First-principles data

With DFT-HSE06, we obtain for interstitial Mo in B-Nb2O5 in C2/c (remark: a lower state may be missing; less sure for a partly filled d or f shell; the host's gap is unsure; this method missed its lab check) a (3+/1+) thermodynamic transition level above the valence band edge of 3.20 eV, a (3+/1+) thermodynamic transition level below the conduction band edge of 0.97 eV, a (1+/0) thermodynamic transition level above the valence band edge of 3.54 eV and a (1+/0) thermodynamic transition level below the conduction band edge of 0.63 eV.
Calculations on sodium at an interstitial site in ZrSiO4 (zirconium orthosilicate) in I4_1/amd with r²SCAN with HSE06 band edges (remark: a lower state may be missing; the host's gap may be too narrow; the carriers probably lie mostly on the host's atoms) yield a (1+/0) thermodynamic transition level above the valence band edge of 5.61 eV and a (1+/0) thermodynamic transition level below the conduction band edge of 0.83 eV.
With DFT-r2SCAN, we obtain for a germanium atom occupying a nitrogen lattice site in AlN (aluminium nitride) (net magnetization 1 μB (q = +4), 2 μB (q = +3)) (remark: one charge is never the lowest (negative U); an unsure charge correction; this method missed its lab check) a (4+/3+) thermodynamic transition level above the valence band edge of 0.08 eV and a (4+/3+) thermodynamic transition level below the conduction band edge of 4.82 eV.
Calculations on a palladium atom occupying a magnesium lattice site in MgO (magnesia) with DD-RSH-CAM (remark: less sure for a partly filled d or f shell; the host's gap may be too wide) yield a (2+/1+) thermodynamic transition level above the valence band edge of 2.69 eV, a (2+/1+) thermodynamic transition level below the conduction band edge of 5.84 eV, a (1+/0) thermodynamic transition level above the valence band edge of 3.04 eV, a (1+/0) thermodynamic transition level below the conduction band edge of 5.48 eV, a (0/1-) thermodynamic transition level above the valence band edge of 5.67 eV and a (0/1-) thermodynamic transition level below the conduction band edge of 2.86 eV.